Simulation summary

rev-vdW-DF2 predicts that Co_5/CH3–Si(111) (one CH3 on each top-layer Si atom) (lowest form found, unreacted with the surface) (remark: the same calculation in r2SCAN+rVV10 missed its lab check; may include a change of the surface itself; an atom lies within the surface; rests on an intact structure that is metastable against reacting with the surface) has an E_f/atom, referenced to the bulk metal of 2.03 eV, a mean adsorption energy per atom relative to free atoms (positive = exothermic) of 3.14 eV and a reaction energy for dissociation into adsorbed fragments of 3 and 2 atoms of -3.22 eV.